Simulation summary

Task: estimate the r2SCAN meta-GGA result for Cl at the Σ17 (410) symmetric tilt grain boundary ([001] tilt axis) in fcc Cu (on a Cu site at a distance of 1.6 Å from the grain boundary plane, 1 solute atom per 0.79 nm² of boundary) (remark: this method missed its lab check).
Answer: segregation energy ΔE_seg from a bulk Cu substitutional site (negative if bound) -0.90 eV